First-principles data

[r2SCAN] V5GaC2 [Immm]: net spin moment = 0.00 μB/atom
[r2SCAN] Y4HfN4 [R-3m]: bulk modulus K = 139 GPa
[r²SCAN+rVV10] MnNi₃Ge₂ [P2₁/m]: net spin moment = 0.00 μB/atom
[r²SCAN+rVV10] 2H-VSe₂: E_exf per unit area = 21.6 meV/Å², non-dispersion part of the exfoliation energy = 4.5 meV/Å²
[r2SCAN] PbRu3O8 [Immm]: shear modulus G = 87 GPa, Young's modulus (Y) = 230 GPa
[r2SCAN] CaPd₅Ge₂ [I4/mmm]: D_calc = 9.17 g cm⁻³, decomposition energy (negative if stable) = 176 meV atom⁻¹, cohesive energy per atom = 4.27 eV per atom, density of states at the Fermi level = 0.37 per eV per atom
[r2SCAN] CaAg₆Ga₂ [P4/mmm]: shear modulus G = 25 GPa, Young's modulus (Y) = 69 GPa
[a search for surface states (r²SCAN)] Cu₃GeP₇ [P2₁/m]: calculated extent of unoccupied surface states into the band gap = 0.00 eV, calculated extension of filled surface states into the gap from the valence band edge = 0.12 eV, calculated total extent of surface states into the band gap = 0.12 eV
[r²SCAN+rVV10] FeGa₁₅Si₈Te₈ [C2]: volume per atom = 25.2 Å^3/atom
[r²SCAN+rVV10] HfTe₄ [P4/mcc]: D_calc = 7.31 g cm⁻³, decomposition energy (negative if stable) = 20 meV atom⁻¹, cohesive energy per atom = 3.92 eV per atom, density of states at the Fermi level = 0.20 per eV per atom
[PBEsol] Y2AuGe [Amm2]: net spin moment = 0.00 μB/atom
[r²SCAN+rVV10] CuIn2AsS2 [I-4m2]: bulk modulus K = 70 GPa
[r²SCAN+rVV10] YAgTe2 [P-421m]: net spin moment = 0.00 μB/atom
[r²SCAN+rVV10] BiInS₃ [P2₁/m], (100) facet: specific surface energy = 0.35 J/m^2
[r²SCAN+rVV10] Sn4(CO3)Br6·H2O [P21/m]: volume per atom = 21.1 Å^3/atom
[r2SCAN] pyrochlore Lu₂Ru₂O₇, (211) facet, on: cation (remark: with the H2O and NH3 split): cation-site adsorption energy of H₂O relative to that of NH₃ = 0.71 eV